First-principles data

[MACE-MPA-0 (machine-learned potential)] CoPd2Ni4 (R3m) (remark: without LO-TO splitting): highest-frequency Γ mode without LO–TO splitting = 267 1/cm
[PET-OMat-S (machine-learned potential)] cubic NbPt3 (No. 221) (remark: without LO-TO splitting): highest-frequency Γ mode without LO–TO splitting = 158 1/cm
[PET-MAD-S 1.6 (machine-learned potential)] MgZr4N5 (Immm) (remark: without LO-TO splitting): highest-frequency Γ mode without LO–TO splitting = 528 1/cm
[MEAM (force field)] orthorhombic Ni3Fe2Co2 (No. 44) (remark: without LO-TO splitting): highest-frequency Γ mode without LO–TO splitting = 302 1/cm
[PET-OMat-S (machine-learned potential)] cubic yttrium monobismuthide (No. 221) (remark: without LO-TO splitting): highest-frequency Γ mode without LO–TO splitting = 92 1/cm
[PBEsol] tetragonal manganese(II) niobate (No. 136) (remark: without LO-TO splitting): highest-frequency Γ mode without LO–TO splitting = 807 1/cm
[SevenNet-0 (machine-learned potential)] PdCuSbSeS (Cmc21) (remark: without LO-TO splitting): highest-frequency Γ mode without LO–TO splitting = 266 1/cm
[PET-OMat-S (machine-learned potential)] tetragonal LuMn2Sn2 (No. 139) (remark: not the ground state; without LO-TO splitting): highest-frequency Γ mode without LO–TO splitting = 238 1/cm
[SevenNet-0 (machine-learned potential)] orthorhombic MnFeCo2Ni (No. 42) (remark: doubtful: it relaxed to a cell whose proportions differ from the given one's by over 8%; without LO-TO splitting): highest-frequency Γ mode without LO–TO splitting = 291 1/cm
[PBEsol] tetragonal Ba2GaAgO4 (No. 123) (remark: without LO-TO splitting): highest-frequency Γ mode without LO–TO splitting = 553 1/cm
[MACE-MPA-0 (machine-learned potential)] trigonal Ba2MnZnO2SeS (No. 156) (remark: without LO-TO splitting): highest-frequency Γ mode without LO–TO splitting = 579 1/cm
[EAM (force field)] hexagonal MoPd7 (No. 187) (remark: without LO-TO splitting): highest-frequency Γ mode without LO–TO splitting = 207 1/cm
[TPSS] KPbF3 (Pm-3m) (remark: without LO-TO splitting): highest-frequency Γ mode without LO–TO splitting = 192 1/cm
[PBEsol] hexagonal MnNbGaC (No. 187) (remark: without LO-TO splitting): highest-frequency Γ mode without LO–TO splitting = 679 1/cm
[SevenNet-l3i5 (machine-learned potential)] CrNi3Se2S2 (Cmm2) (remark: without LO-TO splitting): highest-frequency Γ mode without LO–TO splitting = 413 1/cm
[r²SCAN+D3(BJ)] triclinic C8H7BrO2Ru (No. 2), at p = 4 GPa (remark: without LO-TO splitting): highest-frequency Γ mode without LO–TO splitting = 3329 1/cm
[MACE-MPA-0 (machine-learned potential)] Cu3AgCd2Si2O4Te4 (C2) (remark: doubtful: it relaxed to a cell whose proportions differ from the given one's by over 8%; without LO-TO splitting): highest-frequency Γ mode without LO–TO splitting = 980 1/cm
[MACE-MPA-0+D3(BJ) (machine-learned potential)] orthorhombic In2O2ClBr (No. 25) (remark: without LO-TO splitting): highest-frequency Γ mode without LO–TO splitting = 580 1/cm
[EAM (force field)] tetragonal Pt2Pd3Cu (No. 123) (remark: without LO-TO splitting): highest-frequency Γ mode without LO–TO splitting = 222 1/cm
[PET-MAD-S 1.6 (machine-learned potential)] monoclinic Ag2HgSiSTe3 (No. 8) (remark: without LO-TO splitting): highest-frequency Γ mode without LO–TO splitting = 516 1/cm
[PET-OMat-S (machine-learned potential)] YRu2P2 (P4/nmm) (remark: without LO-TO splitting): highest-frequency Γ mode without LO–TO splitting = 402 1/cm
[PBEsol] tetragonal HfZrAg (No. 129) (remark: without LO-TO splitting): highest-frequency Γ mode without LO–TO splitting = 197 1/cm
[MACE-MPA-0 (machine-learned potential)] hexagonal Sc2CuAgO4 (No. 187) (remark: without LO-TO splitting): highest-frequency Γ mode without LO–TO splitting = 699 1/cm
[PET-OMat-S (machine-learned potential)] tetragonal Ti5Rh4Co (No. 123) (remark: without LO-TO splitting): highest-frequency Γ mode without LO–TO splitting = 284 1/cm